Calculations on trigonal Cl6Cs2Pu in P-3m1, trigonal with r2SCAN+U yield a shortest Pu–Cl distance of 2.61 Å and a shortest Cs–Cl distance of 3.72 Å.

Calculations on Ba2SrCaPd in P4/mmm with DFT-r2SCAN yield a shortest Ca–Pd distance of 2.95 Å, a shortest Ba–Pd distance of 3.16 Å and a shortest Ba–Sr distance of 4.32 Å.

With r2SCAN+U, we obtain for monoclinic Co3O16P4V in Pm, monoclinic a shortest P–O distance of 1.49 Å, a shortest V–O distance of 1.81 Å and a shortest Co–O distance of 1.83 Å.

Calculations on orthorhombic AgLa3O in Pnma, orthorhombic with r2SCAN+rVV10 yield a shortest La–O distance of 2.57 Å and a shortest La–Ag distance of 3.08 Å.

Calculations on Ti5Ga3O in P63/mcm with DFT-r2SCAN yield a shortest Ti–O distance of 2.18 Å, a shortest Ti–Ga distance of 2.64 Å and a nearest-neighbour spacing d(Ti–Ti) of 2.64 Å.

Calculations on orthorhombic AuSn3Ti5 in Ima2, orthorhombic with DFT-r2SCAN yield a shortest Ti–Au distance of 2.63 Å, a shortest Ti–Sn distance of 2.75 Å and a nearest-neighbour spacing d(Ti–Ti) of 2.75 Å.

Calculations on triclinic C28H26CuN4O6 in P-1, triclinic with r2SCAN+rVV10 yield a shortest N–H distance of 1.02 Å, a shortest H–C distance of 1.08 Å, a shortest C–O distance of 1.22 Å, a shortest N–C distance of 1.35 Å, a nearest-neighbour spacing d(C–C) of 1.37 Å and a shortest Cu–O distance of 1.93 Å.

Calculations on Sr3(BH4)3(BO3) in Cmc21 with DFT-r2SCAN yield a shortest H–B distance of 1.22 Å, a shortest B–O distance of 1.38 Å and a shortest Sr–O distance of 2.44 Å.

With r2SCAN+rVV10, we obtain for orthorhombic Cu2I2SZn in Cmc2_1, orthorhombic a shortest Cu–S distance of 2.21 Å, a shortest Zn–S distance of 2.26 Å and a shortest Cu–I distance of 2.62 Å.

With DFT-r2SCAN, we obtain for orthorhombic InLa2Mg in Pmmm, orthorhombic a shortest La–In distance of 3.42 Å and a shortest La–Mg distance of 3.52 Å.

Calculations on Li4PdPtH4 in P4/mmm with DFT-r2SCAN yield a shortest Pt–H distance of 1.65 Å, a shortest Pd–H distance of 1.67 Å and a shortest Li–H distance of 1.96 Å.

With DFT-r2SCAN, we obtain for tetragonal BaGe2PdZn in I-4m2, tetragonal a shortest Pd–Ge distance of 2.59 Å, a shortest Zn–Ge distance of 2.59 Å and a shortest Ba–Ge distance of 3.43 Å.

With DFT-r2SCAN, we obtain for rhombohedral AgAl2Sr in R3m, rhombohedral a shortest Ag–Al distance of 2.58 Å and a shortest Sr–Ag distance of 3.31 Å.

Calculations on orthorhombic AlGa2NiPt2Zr3 in Amm2, orthorhombic with DFT-r2SCAN yield a shortest Ni–Al distance of 2.47 Å, a shortest Ni–Ga distance of 2.49 Å, a shortest Pt–Al distance of 2.68 Å, a shortest Zr–Ni distance of 2.76 Å and a shortest Zr–Pt distance of 2.79 Å.

With r2SCAN+U, we obtain for groatite (CaH2Mn2NaO12P3) a shortest H–O distance of 1.03 Å, a shortest P–O distance of 1.52 Å, a shortest Mn–O distance of 2.16 Å, a shortest Ca–O distance of 2.34 Å and a shortest Na–O distance of 2.35 Å.

With r2SCAN+rVV10, we obtain for InSn2Se3 in Immm a shortest In–Se distance of 2.95 Å and a shortest Sn–Se distance of 2.95 Å.

With DFT-r2SCAN, we obtain for half-Heusler AuHoPb a shortest Au–Pb distance of 2.93 Å and a shortest Ho–Au distance of 2.93 Å.

With r2SCAN+U+rVV10, we obtain for orthorhombic Br5CuNaRb2 in Cmc2_1, orthorhombic a shortest Cu–Br distance of 2.35 Å, a shortest Na–Br distance of 2.86 Å and a shortest Rb–Br distance of 3.30 Å.

With r2SCAN+U, we obtain for rhombohedral Co2O24P6Ti3W in R3, rhombohedral a shortest P–O distance of 1.50 Å, a shortest Ti–O distance of 1.86 Å, a shortest W–O distance of 2.07 Å and a shortest Co–O distance of 2.14 Å.

Calculations on Sn3Bi in Fm-3m with r2SCAN+rVV10 yield a shortest Sn–Bi distance of 3.30 Å and a nearest-neighbour spacing d(Sn–Sn) of 3.30 Å.

With DFT-r2SCAN, we obtain for CuAuGa4 in P4/mmm a shortest Cu–Ga distance of 2.49 Å and a shortest Au–Ga distance of 2.64 Å.

With DFT-r2SCAN, we obtain for orthorhombic Rh2Sc7Se2 in Imm2, orthorhombic a shortest Sc–Rh distance of 2.60 Å and a shortest Sc–Se distance of 2.77 Å.

With r2SCAN+rVV10, we obtain for rhombohedral HoInSe2 in R-3m, rhombohedral a shortest Ho–Se distance of 2.84 Å and a shortest In–Se distance of 3.25 Å.

Calculations on trigonal Ac3Ni2O9Sc in P-3m1, trigonal with r2SCAN+U yield a shortest Ni–O distance of 1.93 Å, a shortest Sc–O distance of 2.04 Å and a shortest Ac–O distance of 2.75 Å.

Calculations on tetragonal B2Ir2Mg in I4/mmm, tetragonal with DFT-r2SCAN yield a nearest-neighbour spacing d(B–B) of 1.88 Å, a shortest Ir–B distance of 2.21 Å and a shortest Mg–Ir distance of 2.79 Å.

Calculations on hexagonal CdSe in P6_3/m, hexagonal with r2SCAN+rVV10 yield a shortest Cd–Se distance of 2.59 Å.

Calculations on La3AsO3 in C2/m with DFT-r2SCAN yield a shortest La–O distance of 2.32 Å and a shortest La–As distance of 3.19 Å.

Calculations on Ca6AuZn5 in Cmmm with DFT-r2SCAN yield a shortest Ca–Zn distance of 3.09 Å and a shortest Ca–Au distance of 3.12 Å.

With DFT-r2SCAN, we obtain for Y5Rh in C2/m a shortest Y–Rh distance of 2.83 Å and a nearest-neighbour spacing d(Y–Y) of 3.36 Å.

With DFT-r2SCAN, we obtain for orthorhombic PdTe in Imm2, orthorhombic a shortest Pd–Te distance of 2.60 Å.

Calculations on trigonal Cl6CsPuSr in P-31c, trigonal with r2SCAN+rVV10 yield a shortest Pu–Cl distance of 2.73 Å, a shortest Sr–Cl distance of 2.88 Å and a shortest Cs–Cl distance of 3.43 Å.

Calculations on orthorhombic AsBeCsO4 in Pna2_1, orthorhombic with DFT-r2SCAN yield a shortest Be–O distance of 1.63 Å, a shortest As–O distance of 1.67 Å and a shortest Cs–O distance of 3.03 Å.